Calculated properties

According to PBEsol ΔSCF on r2SCAN+rVV10 geometries, a surface Hf atom (bonded to 6 O, and to Cl of the adsorbate; 1.3 Å below the adsorbate-free surface's top heavy atom; one of 2 alike) beside reacted Cl2 (split into Cl (on O) and Cl (on Hf)) on bare (-111) surface of monoclinic HfO<sub>2</sub> (adsorbed at a surface density of 0.76 × 10¹⁴ per cm²) (remark: its lab check passed, but had no case like this; its calibration, in a metal, may not carry over; other products may be lower; less sure for a transition metal in a compound) has a Hf 4f7/2 binding energy (referenced to the vacuum level of the adsorbate-free surface, calibrated to one measured line) of 21.38 eV.